Relaxed structures from a DFT study of the reaction Si-OH + HBr → Si-Br + H2O of one molecule with one Si-OH bond in amorphous SiO2 with one OH group to six Si (modelled as Si36O75H6)

They can include metastable forms, forms that only their symmetry keeps from distorting, and reference structures, such as a clean host or a free molecule. Many lattices were held, and may come from another functional. Learned potentials proposed many of the starting structures, and made any amorphous part.

A cell of the film with the gas or its products, at a minimum along the reaction's path (1 Br, 7 H, 75 O and 36 Si atoms), relaxed in r2SCAN+rVV10:
119
Lattice="12.0737 -0.1073 0.0112 -0.1102 12.2191 0.2477 0.0128 0.2441 11.6212" pbc="T T T"
O 10.672 4.275 0.209
O 8.196 5.113 0.157
O 5.771 4.09 0.333
Si 4.186 4.326 0.323
Si -0.028 3.571 0.368
O 4.959 8.534 0.513
Si 11.049 7.667 0.7
O 11.686 1.94 0.752
O 7.853 2.569 0.779
O 2.611 9.612 0.766
Si 7.321 1.06 1.024
Si 7.254 4.057 0.965
O 5.697 1.06 1.112
O 7.471 8.449 1.132
H 2.763 6.451 1.182
O 10.098 8.835 1.289
O 0.936 4.19 1.514
Si 4.027 9.41 1.498
H 1.256 6.54 1.655
O 2.119 6.989 1.666
O 3.562 4.141 1.806
O 11.46 6.584 1.846
O 4.801 10.812 1.775
O 3.193 0.523 1.895
Si 4.751 0.116 2.028
O 10.182 12.146 1.958
Si 11.366 1.072 2.069
Si 8.691 8.81 2.077
O 0.622 0.411 2.531
O 7.904 0.582 2.487
O 7.198 4.506 2.513
Si 2.139 3.956 2.58
O 8.4 10.266 2.68
H 11.355 6.778 2.79
O 3.828 8.69 2.928
Si 2.077 0.883 3.01
Si 8.989 11.728 2.959
O 10.774 2.049 3.229
O 2.062 2.482 3.21
O 8.746 7.695 3.246
Br 0.694 9.179 3.542
O 5.224 0.331 3.559
O 1.96 4.971 3.79
Si 7.253 3.941 4.028
Si 2.741 8.575 4.109
O 6.186 2.742 4.157
O 8.737 3.384 4.316
O 2.407 0.175 4.414
Si 10.219 2.792 4.545
O 9.608 11.697 4.463
Si 5.615 1.366 4.74
O 10.565 6.595 4.736
Si 9.343 7.661 4.744
O 2.828 7.158 4.846
O 11.194 4.039 4.886
O 6.866 5.121 5.054
O 9.906 9.127 5.108
Si 2.188 5.724 5.196
O 3.07 9.709 5.19
O 4.262 1.66 5.585
Si 9.493 10.589 5.635
O 6.713 0.667 5.72
Si 11.262 5.453 5.666
Si 2.995 0.671 5.835
O 10.192 1.798 5.824
O 8.204 7.259 5.795
O 5.465 10.507 5.841
O 0.732 5.922 5.899
O 3.214 4.965 6.175
O 7.979 10.602 6.156
Si 7.142 6.138 6.281
Si 3.976 10.19 6.4
O 1.828 1.513 6.55
Si 6.626 11.375 6.538
O 5.78 6.872 6.743
H 2.921 4.269 6.776
O 10.429 10.894 6.923
O 3.401 11.612 6.946
H 0.225 10.495 7.032
O 10.463 5.398 7.069
Si 10.222 1.946 7.439
O 7.833 5.334 7.512
O 4.147 8.993 7.471
O 0.995 10.555 7.616
O 11.759 2.219 7.886
O 9.3 3.184 7.897
Si 5.284 7.906 7.892
Si 1.225 1.853 8.004
Si 9.279 4.796 8.001
O 9.62 0.61 8.131
O 6.487 11.335 8.168
O 6.63 8.725 8.309
Si 9.941 11.267 8.455
O 2.152 3.064 8.566
O 1.327 0.545 8.931
Si 7.141 10.093 9.003
O 8.748 10.304 8.956
O 4.572 7.06 9.059
Si 0.737 11.211 9.078
O 2.433 5.558 9.398
O 11.211 11.053 9.41
O 9.538 5.223 9.521
Si 2.201 4.023 9.863
Si 3.361 6.73 10.053
O 1.56 10.42 10.177
O 2.496 8.023 10.402
O 0.769 3.86 10.585
O 6.686 10.033 10.57
O 6.723 7.382 10.662
O 3.416 3.614 10.878
Si 9.684 5.533 11.085
H 7.172 6.635 11.094
O 10.208 7.052 11.233
Si 1.737 9.201 11.205
H 7.253 11.784 11.437
O 7.865 0.35 11.459
O 3.924 6.098 11.456
Si 6.462 8.707 11.528
O 0.266 8.694 11.628

A cell of the film after the reaction, with the volatile product taken out (1 Br, 5 H, 74 O and 36 Si atoms), relaxed in r2SCAN+rVV10:
116
Lattice="12.0737 -0.1073 0.0112 -0.1102 12.2191 0.2477 0.0128 0.2441 11.6212" pbc="T T T"
O 8.08 5.077 0.112
O 5.642 4.135 0.299
O 10.533 4.209 0.262
Si 4.069 4.461 0.301
Si 11.967 3.495 0.367
O 5.047 8.617 0.584
O 11.697 1.938 0.69
Si 11.076 7.551 0.697
O 7.686 2.545 0.772
Si 7.121 4.047 0.933
O 2.568 9.349 0.857
Si 7.333 0.985 1.013
O 5.727 0.775 1.08
O 7.588 8.417 1.084
O 10.208 8.789 1.291
O 0.862 4.199 1.5
Si 3.99 9.262 1.6
O 3.484 4.277 1.795
O 11.433 6.46 1.832
O 3.246 0.704 1.946
O 10.266 12.125 1.945
Si 11.398 1.102 2.033
Si 4.72 0.064 2.124
Si 8.788 8.782 2.059
O 4.534 10.698 2.095
O 0.681 0.518 2.532
O 7.977 0.562 2.467
O 7.094 4.515 2.475
Si 2.07 4.082 2.564
H 11.942 6.718 2.611
O 8.483 10.248 2.638
O 3.77 8.312 2.902
Si 9.066 11.709 2.937
Si 2.106 1.04 3.042
O 10.768 2.077 3.176
O 8.794 7.689 3.249
O 2.051 2.638 3.287
O 5.265 0.364 3.614
Br 0.744 8.945 3.607
O 1.884 5.22 3.681
Si 7.247 3.981 3.991
O 6.205 2.772 4.198
O 8.752 3.456 4.221
Si 2.816 8.45 4.196
O 2.429 0.281 4.423
O 9.683 11.681 4.443
Si 10.206 2.818 4.491
Si 5.656 1.397 4.795
O 10.579 6.583 4.82
Si 9.382 7.659 4.75
O 11.211 4.025 4.886
O 6.891 5.172 5.012
O 2.881 7.128 5.096
O 9.955 9.127 5.102
O 3.226 9.73 5.057
Si 2.164 5.68 5.214
Si 9.563 10.591 5.63
O 4.312 1.672 5.661
Si 11.264 5.419 5.706
O 6.777 0.712 5.757
O 10.117 1.814 5.763
O 8.217 7.303 5.796
O 5.542 10.557 5.844
Si 3.023 0.706 5.862
O 3.145 4.678 5.995
O 0.74 5.861 5.97
O 8.053 10.646 6.165
Si 7.163 6.166 6.253
Si 4.044 10.213 6.344
O 1.857 1.518 6.608
Si 6.701 11.414 6.556
H 2.849 4.147 6.746
O 5.788 6.886 6.698
O 10.503 10.879 6.927
O 3.394 11.59 6.9
O 10.475 5.327 7.111
H 0.305 10.473 7.183
Si 10.156 1.927 7.38
O 4.168 9.005 7.402
O 7.831 5.344 7.484
O 11.699 2.17 7.828
Si 5.289 7.913 7.85
O 1.04 10.536 7.812
O 9.236 3.151 7.878
O 9.546 0.581 8.045
Si 1.18 1.89 8.018
Si 9.249 4.761 8.004
O 6.537 11.342 8.182
O 6.628 8.725 8.296
Si 9.942 11.266 8.433
O 2.034 3.163 8.557
O 8.783 10.256 8.925
O 1.311 0.624 9.003
O 4.553 7.047 8.984
Si 7.172 10.076 8.995
Si 0.712 11.293 9.209
O 2.341 5.665 9.344
O 9.488 5.171 9.531
O 11.175 11.152 9.451
Si 2.076 4.145 9.841
Si 3.32 6.808 9.98
O 2.527 8.178 10.226
O 1.461 10.568 10.412
O 0.633 4.01 10.547
O 6.739 10.033 10.566
O 6.665 7.389 10.657
O 3.27 3.742 10.878
Si 9.591 5.482 11.098
H 7.092 6.613 11.059
Si 1.713 9.189 11.184
O 10.141 6.989 11.27
O 7.974 0.348 11.437
O 3.836 6.226 11.411
H 7.393 11.776 11.377
Si 6.515 8.718 11.539
O 0.317 8.499 11.582

A cell of the film after the reaction, with the volatile product taken out (1 Br, 5 H, 74 O and 36 Si atoms), relaxed in r2SCAN+rVV10:
116
Lattice="12.0737 -0.1073 0.0112 -0.1102 12.2191 0.2477 0.0128 0.2441 11.6212" pbc="T T T"
O 5.639 4.122 0.305
O 10.532 4.218 0.265
Si 4.067 4.452 0.302
Si 11.963 3.497 0.367
O 5.004 8.632 0.543
O 11.684 1.94 0.684
Si 11.051 7.575 0.672
O 7.692 2.544 0.78
Si 7.12 4.044 0.937
O 2.53 9.346 0.871
Si 7.348 0.983 1.024
O 5.743 0.763 1.085
O 7.522 8.433 1.133
O 10.158 8.794 1.266
O 0.854 4.196 1.505
Si 3.965 9.264 1.588
O 3.478 4.267 1.794
O 11.448 6.496 1.805
O 3.262 0.724 1.95
O 10.274 12.114 1.949
Si 11.401 1.098 2.027
Si 4.726 0.061 2.124
Si 8.758 8.785 2.069
O 4.514 10.699 2.086
O 0.693 0.521 2.513
O 7.994 0.569 2.48
O 7.095 4.519 2.477
Si 2.064 4.082 2.567
H 11.956 6.77 2.58
O 8.478 10.251 2.66
O 3.766 8.308 2.89
Si 9.076 11.707 2.948
Si 2.111 1.045 3.039
O 10.771 2.069 3.175
O 2.044 2.641 3.296
O 8.792 7.686 3.251
O 5.277 0.347 3.616
Br 0.744 8.946 3.627
O 1.886 5.224 3.68
Si 7.249 3.979 3.991
O 6.216 2.762 4.188
O 8.759 3.463 4.219
Si 2.823 8.448 4.194
O 2.429 0.278 4.416
Si 10.21 2.815 4.488
O 9.701 11.675 4.451
Si 5.663 1.391 4.791
O 10.573 6.572 4.816
Si 9.38 7.652 4.753
O 11.22 4.017 4.885
O 6.884 5.164 5.017
O 3.246 9.727 5.049
O 2.889 7.127 5.096
O 9.954 9.118 5.11
Si 2.163 5.681 5.214
O 4.315 1.671 5.649
Si 9.572 10.585 5.636
Si 11.265 5.414 5.703
O 6.78 0.714 5.763
O 10.114 1.81 5.759
O 8.213 7.296 5.797
Si 3.025 0.706 5.854
O 5.554 10.554 5.855
O 3.138 4.675 5.998
O 0.738 5.867 5.967
O 8.063 10.651 6.172
Si 7.159 6.16 6.258
Si 4.052 10.213 6.343
O 1.861 1.523 6.598
Si 6.71 11.416 6.565
O 5.788 6.884 6.712
H 2.839 4.159 6.759
O 10.513 10.869 6.933
O 3.399 11.591 6.892
O 10.473 5.317 7.107
H 0.307 10.473 7.178
Si 10.158 1.922 7.376
O 4.169 9.007 7.405
O 7.83 5.337 7.487
O 11.701 2.175 7.819
O 1.048 10.542 7.799
O 9.232 3.141 7.876
Si 5.29 7.917 7.859
O 9.557 0.574 8.045
Si 1.183 1.897 8.007
Si 9.248 4.752 8.002
O 6.55 11.346 8.191
O 6.629 8.729 8.306
Si 9.954 11.26 8.438
O 2.032 3.171 8.549
O 8.793 10.252 8.932
O 1.316 0.631 8.991
O 4.551 7.061 8.999
Si 7.181 10.078 9.004
Si 0.726 11.298 9.198
O 2.345 5.665 9.347
O 9.489 5.158 9.529
O 11.19 11.148 9.453
Si 2.077 4.144 9.84
Si 3.318 6.809 9.991
O 2.508 8.167 10.245
O 1.497 10.581 10.393
O 0.634 4.01 10.549
O 6.751 10.039 10.576
O 6.673 7.398 10.671
O 3.27 3.736 10.875
Si 9.586 5.48 11.094
H 7.097 6.623 11.079
Si 1.696 9.201 11.178
O 10.124 6.992 11.254
O 3.84 6.219 11.416
H 7.411 11.778 11.385
O 7.996 0.344 11.453
O 0.27 8.554 11.544
Si 6.495 8.729 11.546
O 8.087 5.319 11.731

A cell of the film with the gas or its products, at a minimum along the reaction's path (1 Br, 7 H, 75 O and 36 Si atoms), relaxed in r2SCAN+rVV10:
119
Lattice="12.1212 -0.1404 -0.359 -0.1419 11.7578 -0.3131 -0.3611 -0.3112 11.8695" pbc="T T T"
O 9.237 9.557 -0.193
O 0.395 0.065 0.049
Si 1.902 0.63 0.181
O 10.429 1.357 0.307
Si 7.566 4.305 0.288
O 7.867 5.846 0.638
Si 8.918 1.716 0.736
O 1.738 2.145 0.707
O 8.777 3.325 0.703
Si 2.205 3.675 0.831
O 2.536 11.415 0.912
O 6.26 3.727 1.041
O 3.404 7.629 1.154
Si 9.749 9.222 1.302
O 11.366 9.23 1.286
O 3.689 3.607 1.444
O 1.258 4.591 1.769
O 9.346 7.727 1.766
Si 7.989 6.856 1.894
O 6.808 7.986 1.861
Si 5.074 4.178 2.012
O 5.02 5.783 2.055
O 8.693 1.134 2.221
O 0.476 7.092 2.34
O 9.152 10.324 2.317
Si 2.106 10.998 2.428
Si 3.958 6.92 2.491
O 1.646 9.454 2.592
Si 0.244 8.652 2.688
O 5.745 10.272 2.746
Si 1.22 5.767 2.881
O 1.013 0.205 3.124
Si 6.12 8.743 3.11
O 7.968 5.911 3.203
Si 9.247 0.046 3.29
O 2.74 6.205 3.294
O 3.341 11.21 3.425
O 5.354 3.6 3.485
O 4.73 7.961 3.456
O 10.743 0.421 3.785
O 5.615 0.988 3.838
O 11.687 8.643 3.792
Si 4.912 11.23 3.756
O 0.388 2.573 4.071
H 7.966 6.218 4.12
Si 0.165 0.983 4.24
O 0.453 5.205 4.179
O 3.313 2.313 4.398
Si 4.937 2.353 4.399
O 7.135 8.745 4.358
H 7.495 0.64 4.492
O 8.26 0.048 4.573
H 2.861 1.75 5.043
Si 0.258 3.86 5.04
O 10.888 3.627 5.319
Si 11.159 8.733 5.302
O 5.032 10.787 5.303
O 9.567 9.068 5.371
O 0.783 0.595 5.695
H 3.921 5.224 5.719
Si 8.031 8.659 5.681
H 5.883 10.637 5.739
O 5.498 2.582 5.899
O 11.476 7.333 6.045
O 7.987 7.09 6.104
O 1.375 3.892 6.222
O -0.141 10.032 6.416
O 4.501 5.024 6.464
Si 0.33 11.528 6.739
Si 10.378 4.023 6.801
O 8.933 4.741 6.755
O 7.338 9.595 6.828
Si 4.756 3.514 6.991
O 3.37 2.769 7.447
O 11.502 5.058 7.378
Si 8.478 6.186 7.365
O 11.405 0.35 7.527
Si 11.33 6.657 7.511
Si 1.917 3.478 7.688
O 10.337 2.737 7.768
O 1.833 -0.193 7.928
O 9.797 6.899 8.003
O 5.771 3.678 8.247
Si 11.494 1.757 8.322
O 0.847 2.51 8.405
H 6.721 5.325 8.428
Si 7.164 9.749 8.443
O 7.358 6.056 8.501
O 2.23 4.703 8.709
O 0.29 7.384 8.893
O 3.468 10.197 8.93
O 7.06 11.328 8.854
O 5.804 9.044 8.994
O 8.446 9.026 9.112
Si 2.047 10.935 9.056
O 0.851 9.899 9.38
Si 5.615 3.221 9.8
O 11.293 1.509 9.896
O 5.654 1.612 9.921
Si 4.637 9.69 9.926
O 9.83 11.007 9.925
Si 0.32 8.529 10.036
Si 2.857 4.713 10.202
O 10.919 8.597 10.165
Si 9.546 9.442 10.217
O 4.21 3.823 10.315
Si 6.46 0.303 10.43
H 9.442 5.71 10.426
O 2.25 0.264 10.586
O 6.875 3.876 10.573
O 3.178 6.233 10.609
O 5.273 10.967 10.712
Br 10.655 5.114 10.887
Si 10.866 0.373 10.959
O 3.996 8.665 10.986
O 1.809 4.059 11.241
O 1.365 8.088 11.191
Si 2.889 7.581 11.445
O 7.511 0.739 11.566

A cell of the film with the gas or its products, at a minimum along the reaction's path (1 Br, 7 H, 75 O and 36 Si atoms), relaxed in r2SCAN+rVV10:
119
Lattice="12.1212 -0.1404 -0.359 -0.1419 11.7578 -0.3131 -0.3611 -0.3112 11.8695" pbc="T T T"
O 7.863 0.998 -0.251
O 9.221 9.613 -0.21
O 0.374 0.074 0.035
Si 1.885 0.626 0.185
Si 7.569 4.348 0.204
O 10.421 1.394 0.28
O 8.753 3.339 0.629
O 7.866 5.88 0.585
Si 8.91 1.732 0.735
O 1.713 2.141 0.71
Si 2.2 3.669 0.785
O 6.24 3.777 0.916
O 2.505 11.407 0.921
O 3.393 7.659 1.158
Si 9.721 9.261 1.285
O 11.338 9.269 1.291
O 3.69 3.601 1.379
O 1.262 4.608 1.709
O 9.329 7.755 1.721
Si 5.073 4.185 1.932
Si 7.991 6.862 1.863
O 6.792 7.967 1.886
O 4.989 5.785 2.023
O 8.728 1.198 2.242
O 0.438 7.101 2.29
O 9.103 10.353 2.298
Si 2.08 10.995 2.442
Si 3.932 6.919 2.483
O 1.604 9.457 2.613
Si 0.202 8.653 2.682
Si 1.187 5.774 2.829
O 5.739 10.237 2.774
O 1.005 0.225 3.139
O 8.015 5.879 3.146
Si 6.105 8.71 3.145
Si 9.228 0.066 3.294
O 2.7 6.212 3.268
O 5.399 3.573 3.38
O 3.324 11.18 3.431
O 4.71 7.93 3.475
Si 4.899 11.223 3.748
O 10.729 0.385 3.808
O 5.582 0.972 3.754
O 11.634 8.6 3.784
O 0.308 2.585 4.071
O 0.397 5.208 4.113
H 7.923 6.16 4.064
Si 0.139 0.99 4.251
O 3.292 2.348 4.265
Si 4.919 2.351 4.297
O 7.116 8.683 4.396
H 7.47 0.665 4.489
O 8.23 0.068 4.567
H 2.83 1.852 4.956
Si 0.193 3.893 5.015
O 10.828 3.704 5.316
Si 11.139 8.711 5.306
O 5.037 10.835 5.308
O 9.54 8.993 5.406
O 0.765 0.63 5.708
Si 7.991 8.646 5.741
H 5.893 10.692 5.738
O 5.456 2.555 5.803
H 3.895 5.23 5.753
O 11.526 7.338 6.067
O 1.325 3.925 6.182
O 7.872 7.125 6.287
O 4.527 5 6.444
O -0.175 10.051 6.373
Si 0.312 11.533 6.732
Si 10.35 4.06 6.822
O 7.323 9.68 6.82
Si 4.751 3.472 6.933
O 8.908 4.78 6.855
O 3.329 2.764 7.356
O 11.498 5.063 7.406
O 11.39 0.342 7.54
Si 8.457 6.217 7.499
Si 11.345 6.666 7.532
Si 1.896 3.491 7.634
O 10.325 2.741 7.751
O 1.815 -0.196 7.922
O 9.824 6.945 8.016
O 5.774 3.498 8.173
Si 11.487 1.766 8.298
O 0.833 2.52 8.366
Si 7.143 9.801 8.437
O 7.35 6.101 8.642
O 2.221 4.71 8.657
O 0.302 7.376 8.932
O 3.439 10.192 8.933
O 7.029 11.371 8.878
O 5.791 9.075 8.977
O 8.428 9.069 9.093
Si 2.024 10.936 9.053
H 7.358 5.388 9.302
O 0.813 9.914 9.366
Si 5.615 3.235 9.748
O 11.284 1.555 9.889
Si 4.617 9.69 9.92
O 9.83 11.033 9.891
O 5.642 1.649 10.048
Si 0.303 8.548 10.046
O 4.233 3.9 10.244
Si 2.839 4.72 10.154
O 10.895 8.605 10.17
Si 9.531 9.47 10.197
Si 6.433 0.309 10.478
O 6.895 3.958 10.47
O 2.232 0.26 10.589
O 3.086 6.236 10.616
O 5.24 10.962 10.726
H 10.92 3.697 10.757
Br 10.521 5.069 10.807
Si 10.857 0.393 10.94
O 3.99 8.643 10.966
O 1.812 3.989 11.167
O 1.346 8.147 11.217
Si 2.86 7.595 11.448

A cell of the film with the gas or its products, at a minimum along the reaction's path (1 Br, 7 H, 75 O and 36 Si atoms), relaxed in r2SCAN+rVV10:
119
Lattice="12.1212 -0.1404 -0.359 -0.1419 11.7578 -0.3131 -0.3611 -0.3112 11.8695" pbc="T T T"
O 8.042 0.951 -0.166
O 9.375 9.52 -0.181
O 0.524 0.024 0.081
Si 2.024 0.6 0.243
O 10.592 1.319 0.393
Si 7.682 4.196 0.39
O 7.979 5.757 0.664
Si 9.083 1.654 0.85
O 1.838 2.09 0.833
O 8.93 3.263 0.809
Si 2.311 3.622 0.837
O 2.666 11.362 0.946
O 6.417 3.657 1.235
O 3.578 7.68 1.183
Si 9.865 9.163 1.316
O 11.48 9.208 1.332
O 3.819 3.602 1.395
O 9.484 7.652 1.741
O 1.398 4.592 1.751
Si 8.123 6.79 1.901
O 6.958 7.934 1.888
Si 5.156 4.172 2.071
O 5.134 5.777 2.061
O 8.88 1.087 2.345
O 9.239 10.238 2.349
O 0.562 7.053 2.356
Si 4.092 6.931 2.509
Si 2.258 10.936 2.466
O 1.768 9.4 2.609
Si 0.364 8.615 2.718
O 5.94 10.243 2.732
Si 1.348 5.745 2.885
Si 6.28 8.717 3.128
O 1.187 0.163 3.193
O 8.117 5.864 3.228
O 2.857 6.22 3.289
Si 9.4 -0.062 3.359
O 3.514 11.08 3.441
O 4.886 7.945 3.489
O 5.642 1.021 3.648
O 5.27 3.656 3.591
Si 5.097 11.242 3.693
O 10.904 0.287 3.849
O 11.84 8.607 3.836
O 0.433 2.524 4.127
H 8.119 6.206 4.132
O 0.594 5.152 4.178
Si 0.309 0.923 4.296
Si 4.954 2.29 4.38
O 7.29 8.707 4.386
O 3.335 2.181 4.461
O 8.412 -0.142 4.649
H 8.172 0.692 5.073
H 2.951 1.615 5.146
Si 0.361 3.835 5.07
Si 11.322 8.697 5.348
O 5.283 10.91 5.264
O 10.989 3.68 5.369
O 9.728 9.013 5.404
H 4.542 5.078 5.734
Si 8.179 8.669 5.714
H 6.156 10.796 5.66
O 0.929 0.57 5.759
O 5.578 2.415 5.87
O 11.646 7.293 6.086
O 8.097 7.108 6.192
O 1.473 3.859 6.254
O -0.001 10.004 6.474
O 4.762 4.854 6.646
O 7.527 9.661 6.835
Si 0.474 11.5 6.801
Si 10.503 4.024 6.872
O 9.053 4.755 6.873
Si 4.929 3.287 7.066
Si 8.627 6.221 7.441
O 3.464 2.661 7.461
O 11.627 5.035 7.484
O 11.538 0.319 7.583
Si 11.491 6.643 7.56
Si 2.047 3.426 7.7
H 4.222 7.347 7.671
O 10.459 2.706 7.797
O 1.973 -0.198 7.989
H 2.921 6.64 8.046
O 3.323 7.52 7.985
O 9.962 6.918 8.052
O 5.932 3.193 8.317
Si 11.619 1.732 8.372
O 0.962 2.498 8.45
Si 7.314 9.784 8.45
O 2.393 4.664 8.712
O 5.938 9.046 8.913
O 7.19 11.336 8.943
Br 7.108 6.138 8.97
O 0.445 7.351 8.953
O 3.691 10.341 9.018
O 8.594 9.05 9.117
Si 2.223 10.959 9.121
O 1.071 9.872 9.441
Si 5.717 3.009 9.903
Si 4.8 9.617 9.934
O 11.405 1.506 9.95
O 9.956 11.006 9.971
Si 0.489 8.519 10.074
O 5.653 1.428 10.229
Si 2.975 4.601 10.233
O 11.077 8.606 10.175
Si 9.692 9.434 10.236
O 4.345 3.75 10.314
Si 6.602 0.178 10.604
O 2.358 0.299 10.645
O 6.969 3.651 10.699
O 3.252 6.09 10.749
O 4.132 8.528 10.898
O 5.536 10.735 10.868
Si 11.001 0.357 11.015
O 1.895 3.88 11.193
O 1.493 8.034 11.244
Si 3.018 7.513 11.462

A cell of the film after the reaction, with the volatile product taken out (1 Br, 5 H, 74 O and 36 Si atoms), relaxed in r2SCAN+rVV10:
116
Lattice="12.1212 -0.1404 -0.359 -0.1419 11.7578 -0.3131 -0.3611 -0.3112 11.8695" pbc="T T T"
O 8.039 0.962 -0.171
O 9.368 9.541 -0.157
O 0.534 0.023 0.085
Si 2.035 0.596 0.247
O 10.595 1.314 0.391
Si 7.71 4.206 0.358
O 8 5.766 0.649
Si 9.087 1.658 0.844
O 1.851 2.096 0.806
O 8.947 3.268 0.802
Si 2.341 3.624 0.838
O 2.671 11.366 0.962
O 6.424 3.664 1.167
O 3.563 7.639 1.189
Si 9.867 9.171 1.333
O 11.483 9.207 1.342
O 3.837 3.571 1.423
O 9.488 7.656 1.749
O 1.417 4.585 1.752
Si 8.133 6.785 1.898
O 6.961 7.923 1.894
Si 5.189 4.153 2.054
O 5.142 5.758 2.057
O 8.881 1.09 2.339
O 0.582 7.049 2.349
O 9.246 10.24 2.373
Si 4.098 6.904 2.518
Si 2.253 10.94 2.48
O 1.767 9.402 2.625
Si 0.366 8.607 2.723
O 5.921 10.223 2.737
Si 1.356 5.736 2.886
Si 6.28 8.701 3.136
O 1.18 0.166 3.2
O 8.129 5.847 3.215
O 2.866 6.201 3.308
Si 9.394 -0.05 3.367
O 4.889 7.923 3.492
O 3.505 11.088 3.461
O 5.369 3.621 3.56
O 5.665 0.99 3.669
Si 5.09 11.22 3.71
O 11.833 8.576 3.839
O 10.899 0.288 3.862
O 0.429 2.528 4.122
H 8.11 6.174 4.124
O 0.59 5.153 4.176
Si 0.302 0.929 4.302
O 3.366 2.222 4.411
Si 4.991 2.287 4.368
O 7.291 8.706 4.393
O 8.397 -0.103 4.65
H 7.958 0.722 4.894
H 2.959 1.687 5.107
Si 0.36 3.836 5.07
O 5.274 10.87 5.277
O 10.992 3.682 5.375
Si 11.319 8.697 5.351
O 9.729 9.031 5.414
Si 8.182 8.664 5.723
H 6.145 10.752 5.679
O 0.928 0.587 5.765
O 5.588 2.396 5.867
H 4.273 5.111 5.852
O 11.645 7.304 6.111
O 1.48 3.85 6.247
O 8.127 7.1 6.183
O 0.019 10.006 6.45
O 4.779 4.846 6.629
Si 0.475 11.503 6.798
Si 10.507 4.021 6.879
O 9.056 4.748 6.886
O 7.518 9.642 6.851
Si 4.931 3.285 7.049
O 3.468 2.642 7.435
Si 8.629 6.217 7.447
O 11.632 5.035 7.489
O 11.535 0.303 7.589
Si 11.491 6.64 7.58
Si 2.054 3.409 7.694
O 10.466 2.702 7.801
O 1.975 -0.209 7.989
O 9.962 6.91 8.071
O 5.945 3.208 8.291
Si 11.623 1.722 8.369
O 0.968 2.473 8.434
Si 7.308 9.784 8.466
O 2.396 4.634 8.705
Br 7.087 6.162 8.949
O 7.183 11.341 8.948
O 0.444 7.356 8.975
O 5.936 9.06 8.954
O 3.636 10.237 9.012
O 8.586 9.052 9.138
Si 2.2 10.938 9.123
O 1.017 9.88 9.432
Si 5.748 3.049 9.88
O 11.418 1.5 9.95
Si 4.794 9.631 9.96
O 9.966 11.002 9.973
Si 0.466 8.526 10.096
O 5.661 1.469 10.214
Si 2.998 4.63 10.208
O 11.058 8.592 10.209
O 4.396 3.821 10.308
Si 9.682 9.437 10.256
Si 6.594 0.209 10.595
O 2.38 0.268 10.65
O 7.026 3.663 10.66
O 3.232 6.146 10.68
O 4.142 8.538 10.935
O 5.486 10.796 10.86
Si 11.01 0.354 11.016
O 1.952 3.908 11.206
O 1.497 8.078 11.259
Si 3.012 7.524 11.476

A cell of the film after the reaction, with the volatile product taken out (1 Br, 5 H, 74 O and 36 Si atoms), relaxed in r2SCAN+rVV10:
116
Lattice="12.1212 -0.1404 -0.359 -0.1419 11.7578 -0.3131 -0.3611 -0.3112 11.8695" pbc="T T T"
O 8.039 0.958 -0.164
O 9.367 9.55 -0.161
O 0.531 0.027 0.078
Si 2.033 0.596 0.246
O 10.595 1.324 0.385
Si 7.703 4.205 0.365
O 7.993 5.765 0.651
Si 9.088 1.659 0.847
O 1.851 2.094 0.811
O 8.942 3.269 0.807
Si 2.337 3.623 0.835
O 2.665 11.36 0.958
O 6.422 3.664 1.183
O 3.565 7.655 1.191
Si 9.864 9.173 1.329
O 11.479 9.212 1.342
O 3.834 3.578 1.417
O 1.414 4.589 1.745
O 9.485 7.658 1.741
Si 8.129 6.788 1.897
O 6.959 7.927 1.895
Si 5.182 4.16 2.058
O 5.138 5.766 2.052
O 8.889 1.09 2.341
O 0.577 7.052 2.343
O 9.239 10.239 2.373
Si 4.096 6.912 2.516
Si 2.251 10.94 2.479
O 1.761 9.404 2.63
Si 0.361 8.608 2.723
O 5.923 10.229 2.736
Si 1.353 5.739 2.879
Si 6.279 8.707 3.136
O 1.179 0.171 3.194
O 8.128 5.853 3.217
O 2.862 6.206 3.301
Si 9.396 -0.053 3.369
O 4.888 7.928 3.494
O 3.504 11.087 3.457
O 5.647 1.004 3.644
O 5.346 3.638 3.569
Si 5.091 11.234 3.7
O 11.825 8.573 3.838
O 10.9 0.289 3.866
O 0.426 2.529 4.127
H 8.111 6.182 4.125
O 0.587 5.155 4.168
Si 0.304 0.93 4.301
O 3.356 2.222 4.418
Si 4.981 2.291 4.365
O 7.289 8.71 4.394
O 8.399 -0.123 4.651
H 8.106 0.714 5.034
H 2.954 1.676 5.109
Si 0.357 3.842 5.067
O 5.277 10.895 5.269
O 10.987 3.695 5.369
Si 11.317 8.693 5.352
O 9.727 9.028 5.421
Si 8.178 8.667 5.725
H 6.148 10.762 5.666
O 0.933 0.58 5.761
H 4.372 5.116 5.824
O 5.586 2.393 5.862
O 11.643 7.298 6.109
O 1.475 3.862 6.245
O 8.116 7.104 6.188
O 0.022 10 6.45
O 4.806 4.846 6.642
O 7.514 9.649 6.85
Si 0.478 11.498 6.796
Si 10.503 4.024 6.876
O 9.052 4.75 6.885
Si 4.938 3.281 7.051
O 3.468 2.654 7.433
Si 8.624 6.218 7.448
O 11.626 5.033 7.496
O 11.537 0.301 7.584
Si 11.488 6.64 7.58
Si 2.053 3.418 7.689
O 10.464 2.696 7.787
O 1.976 -0.21 7.988
O 9.958 6.912 8.069
O 5.947 3.183 8.297
Si 11.624 1.722 8.361
O 0.967 2.476 8.424
Si 7.306 9.787 8.465
O 2.389 4.641 8.704
Br 7.09 6.154 8.957
O 0.441 7.359 8.972
O 5.937 9.056 8.954
O 3.647 10.252 9.009
O 7.177 11.343 8.952
O 8.587 9.057 9.134
Si 2.206 10.942 9.122
O 1.031 9.876 9.435
O 11.417 1.505 9.942
Si 5.741 3.039 9.886
Si 4.795 9.63 9.959
O 9.962 11.01 9.969
Si 0.466 8.526 10.095
O 5.652 1.461 10.233
Si 2.991 4.627 10.207
O 11.058 8.601 10.204
O 4.389 3.816 10.3
Si 9.681 9.445 10.252
Si 6.591 0.205 10.606
O 2.379 0.272 10.65
O 7.015 3.658 10.669
O 3.228 6.137 10.693
O 4.131 8.535 10.922
O 5.491 10.784 10.87
Si 11.008 0.361 11.01
O 1.944 3.898 11.199
O 1.489 8.069 11.261
Si 3.006 7.523 11.476
